Computed values

At the r2SCAN level, rock-salt CaO [Fm-3m] shows an electronic permittivity of 3.52, a lowest optical vibration at Γ of 284 cm⁻¹ and a highest vibration at Γ, with the longitudinal shift of 566 cm⁻¹. Experiment gives it an electronic permittivity of 3.27.

According to HSE06, on the structure from r2SCAN, of the electrons alone, at long wavelengths, SrGd2O4 [Pnma, no. 62] has a birefringence of 0.054 and a refractive index of 1.964.

According to ensemble Monte Carlo (on r2SCAN's valleys corrected by HSE06, with an input set by hand), HgBeTe2 [I-42d] (bands: hse06, direction: fastest, kelvin: 300, field: 100, length: 50, height: 0.6) (remark: with an input chosen by hand) has a mean velocity of electrons over their first 50 nm at 100 kV/cm of 3.44 10⁷ cm/s and an electron mobility along the field by Monte Carlo of 820 cm²/(V s).

According to r2SCAN, at 300 K with vibrations, RuIr2 [Immm, no. 71] has a volume at 300 K with vibrations by r2SCAN of 14.05 Å³ per atom.

At the r2SCAN level, a Mg2VRh5B2(110) slab [P4/mbm, no. 127] shows a surface energy of 2.23 J/m².

According to AMSET without the carriers' screening of phonons (r2SCAN's bands fitted to HSE06's, with spin-orbit coupling), BiInSe3 [P2_1/m, no. 11] has a share of polar phonons in the pure crystal's scattering of electrons at 600 K of 98 %, a ratio of the best axis's peak power factor with electrons at 600 K by AMSET to the worst axis's at that doping of 7.0, a peak power factor with electrons at 600 K by AMSET along the best axis of 7.6 μW/(cm K²), a conductivity with 10¹⁹ electrons per cm³ at 600 K by AMSET of 34 S/cm and a mobility with 10¹⁹ electrons per cm³ at 600 K by AMSET of 21 cm²/(V s).

According to r2SCAN+rVV10, CsGeTaS5 [P-1] has a shear modulus of 14 GPa and a Young's modulus of 34 GPa.

At the r2SCAN's bands fitted to HSE06's (with spin-orbit coupling) level, Ba3Sc(CO3)F7 [Cmcm, no. 63] shows a band gap of the bands used, in HSE06 with spin-orbit coupling of 7.15 eV.